According to r2SCAN+rVV10, Pt$_2$VSb$_3$ [No. 6] has a site magnetic moment (max.) of 1.66 Bohr magnetons, a saturation magnetization of 0.00 T and a Fermi-level spin polarization magnitude of 0.00 %.

According to r2SCAN+rVV10, Ba$_2$P [No. 139] (remark: the magnetic order is undecided) has a net spin moment of 0.11 Bohr magnetons per atom.

According to r2SCAN+U, CrYO$_4$ [No. 141] has a calculated density of 4.31 g cm⁻³ and an E$_{compound}$ − E$_{competing}$ phases of -8 meV per atom.

At the DFT (r2SCAN) level, a (100)-oriented surface of Ag$_2$SrS$_2$ [No. 141] (remark: may be polar) shows a γ$_{surf}$ of 0.56 J m-2.

At the DFT (r2SCAN) level, the (100) surface of Rb2KP [F-43m] shows a γ$_{surf}$ of 0.24 J m-2.

At the r2SCAN+U level, Ni$_2$Cu$_2$O$_5$ [No. 33] shows a volume per atom of 9.9 Å3/atom.

At the DFT (r2SCAN) level, BeZnMgO$_3$ [No. 1] shows an E$_f$ of -2.45 eV per atom.

At the DFT (r2SCAN) level, AlAgSr [No. 51] shows a theoretical VBM–CBM gap of 0.00 eV.

When ZnSe0.5Te0.5 (alloy, F-43m) is measured, the band gap is 2.3 eV. According to G₀W₀@r2SCAN, Zn2TeSe [P-4m2] (gap: G0W0, wavelength: 480, thickness: 500) has a theoretical G0W0 band gap used for the scissor correction of the spectrum of 2.28 eV.

At the DFT (r2SCAN) level, FeHfP [No. 189] shows a volume per atom of 14.0 Å3/atom.

At the DFT (r2SCAN) level, Be$_2$PCl [No. 122] shows an E$_f$ of -0.67 eV per atom.

At the DFT (r2SCAN) level, TiCaC [No. 63] shows a calculated density of 2.57 g cm⁻³ and an atomisation energy per atom of 5.39 eV per atom.

At the DFT (r2SCAN) level, AlSr$_2$AsO$_6$ [No. 225] shows a net spin moment of 0.00 Bohr magnetons per atom.

At the hybrid DFT (HSE06) level, monoclinic FeMoO3 [C2/m] shows a net spin moment of 0.00 Bohr magnetons per atom.

At the r2SCAN+rVV10 level, AlSc$_2$BiTe$_5$ [No. 6] shows an E$_f$ of -0.95 eV per atom.

At the DFT (r2SCAN) level, ScCoIn2 [Fm-3m] shows a calculated density of 7.42 g cm⁻³, an E$_{compound}$ − E$_{competing}$ phases of 233 meV per atom, an atomisation energy per atom of 3.51 eV per atom and an electronic density of states at the Fermi level N(E$_F$) of 0.28 per eV per atom.

According to r2SCAN+rVV10, MgGaAt5 [C2/m] has an E$_f$ of -0.56 eV per atom.

At the DFT (r2SCAN) level, zinc-blende BeS [No. 216] shows a volume per atom of 14.4 Å3/atom.

At the HSE06, with r2SCAN's spin-orbit correction level, InHg$_2$LiS$_4$ [No. 121] (light: 638, lifetime: 1, gap: HSE06, bands: semilocal) shows a theoretical band-gap energy (E$_g$) in the PV cell of 1.78 eV.

At the r2SCAN+rVV10 level, Sn$_4$AlCsS$_{10}$ [No. 2] shows an E$_f$ of -0.77 eV per atom.

At the DFT (r2SCAN) level, RaNa$_2$SiO$_4$ [No. 121] shows an E$_f$ of -2.63 eV per atom.

According to r2SCAN+U, Mn2CrO6 [P42/mnm] has a net spin moment of 0.00 Bohr magnetons per atom.

According to DFT (r2SCAN), GaNi$_3$Mn$_2$ [No. 12] has a modulus of elasticity in shear of 72 GPa and a Young's modulus (Y) of 188 GPa.

At the DFT (r2SCAN) level, Mn$_3$N [No. 115] shows a volume per atom of 15.2 Å3/atom.

According to DFT (r2SCAN), NbLaBaO$_5$ [No. 1] has a net spin moment of 0.00 Bohr magnetons per atom.

According to DFT (r2SCAN), AlRh$_2$Fe$_2$Mn$_2$B$_2$ [No. 65] has an E$_f$ of -0.50 eV per atom.

According to DFT (r2SCAN), LiInF4 [P2/c] has a theoretical VBM–CBM gap of 5.31 eV.

At the DFT (r2SCAN) level, WTi$_3$N$_6$ [No. 148] shows a volume per atom of 10.7 Å3/atom.

At the DFT (r2SCAN) level, Nd$_2$Tb$_4$O$_{10}$ [No. 12] (remark: 4f levels left out) shows a theoretical smallest direct gap of 4.61 eV.

At the r2SCAN+rVV10 level, BiAl2O5 [P21] shows a theoretical smallest direct gap of 1.49 eV.

At the DFT (r2SCAN) level, the (211) surface of ZrMn2Fe6 [I41/amd] shows a γ$_{surf}$ of 2.10 J m-2.

According to r2SCAN+rVV10, ZnScPS [No. 156] has a volume per atom of 19.1 Å3/atom.